{"compound": "bowieite (Rh2S3)", "method": "HSE", "electronic permittivity": 15.9, "refractive index": 3.99, "birefringence": 0.141, "reflectance below the gap": 0.359, "electronic polarisability [Å³ per formula unit]": 15.7}
{"compound": "Sr3(BO3)P", "space_group": "P63/mmc", "method": "HSE", "electronic permittivity": 4.29, "refractive index": 2.07, "birefringence": 0.091, "reflectance below the gap": 0.122, "electronic polarisability [Å³ per formula unit]": 19.1}
{"compound": "Sr(OH)Cl", "space_group": "P63mc", "method": "r²SCAN", "electronic permittivity": 2.63, "ionic permittivity": 3.67, "refractive index": 1.62, "birefringence": 0.019, "reflectance below the gap": 0.056, "electronic polarisability [Å³ per formula unit]": 6.25}
{"compound": "YAgTe2", "space_group": "P-421m", "method": "HSE", "electronic permittivity": 9.06, "refractive index": 3.01, "birefringence": 0.137, "reflectance below the gap": 0.251, "electronic polarisability [Å³ per formula unit]": 20.4}
{"compound": "pyrochlore Ca2Sb2O7", "method": "HSE", "electronic permittivity": 3.62, "refractive index": 1.90, "birefringence": 0.000, "reflectance below the gap": 0.097, "electronic polarisability [Å³ per formula unit]": 15.4}
{"compound": "PdAlCr4S8", "space_group": "I-4m2", "method": "r²SCAN and PBEsol+U", "electronic permittivity": 12.3, "ionic permittivity": 2.34, "refractive index": 3.51, "birefringence": 0.151, "reflectance below the gap": 0.309, "electronic polarisability [Å³ per formula unit]": 47.0}
{"compound": "Ba3Si6O9N4", "space_group": "P3", "method": "r²SCAN", "electronic permittivity": 3.12, "ionic permittivity": 5.67, "refractive index": 1.77, "birefringence": 0.020, "reflectance below the gap": 0.077, "electronic polarisability [Å³ per formula unit]": 30.7}
{"compound": "Zn2GeSiN4", "space_group": "I-42m", "method": "HSE", "electronic permittivity": 4.93, "refractive index": 2.22, "birefringence": 0.001, "reflectance below the gap": 0.144, "electronic polarisability [Å³ per formula unit]": 11.6}
{"compound": "BaSc2Ge3O10", "space_group": "P21/m", "method": "HSE", "electronic permittivity": 3.35, "refractive index": 1.83, "birefringence": 0.049, "reflectance below the gap": 0.086, "electronic polarisability [Å³ per formula unit]": 22.3}
{"compound": "Zr2Ni2InBi", "space_group": "I-42d", "method": "r²SCAN", "electronic permittivity": 21.3, "ionic permittivity": 5.65, "refractive index": 4.62, "birefringence": 0.006, "reflectance below the gap": 0.415, "electronic polarisability [Å³ per formula unit]": 24.5}
{"compound": "ZrSeS2", "space_group": "P21/m", "method": "HSE", "electronic permittivity": 7.12, "refractive index": 2.67, "birefringence": 0.661, "reflectance below the gap": 0.207, "electronic polarisability [Å³ per formula unit]": 14.3}
{"compound": "CaMg2AsP", "space_group": "P3m1", "method": "r²SCAN", "electronic permittivity": 7.34, "ionic permittivity": 6.40, "refractive index": 2.71, "birefringence": 0.049, "reflectance below the gap": 0.212, "electronic polarisability [Å³ per formula unit]": 18.2}
{"compound": "NiV2O6", "space_group": "C2/m", "method": "HSE", "electronic permittivity": 5.00, "refractive index": 2.24, "birefringence": 0.217, "reflectance below the gap": 0.146, "electronic polarisability [Å³ per formula unit]": 13.6}
{"compound": "SrZrWO6", "space_group": "P-31c", "method": "r²SCAN", "electronic permittivity": 3.91, "ionic permittivity": 14.7, "refractive index": 1.98, "birefringence": 0.311, "reflectance below the gap": 0.108, "electronic polarisability [Å³ per formula unit]": 15.5}
{"compound": "MgFe2F6", "space_group": "Pnnm", "method": "r²SCAN+U and HSE06", "remark": "has imaginary modes", "electronic permittivity": 2.17, "refractive index": 1.47, "birefringence": 0.030, "reflectance below the gap": 0.037, "electronic polarisability [Å³ per formula unit]": 7.52, "highest polar longitudinal frequency [cm-1]": 563}
{"compound": "K2SeO4", "space_group": "Pnma", "method": "HSE", "electronic permittivity": 2.35, "refractive index": 1.53, "birefringence": 0.015, "reflectance below the gap": 0.044, "electronic polarisability [Å³ per formula unit]": 8.78, "measured": "refractive index 1.5446 (at 589 nm, greatest principal value)"}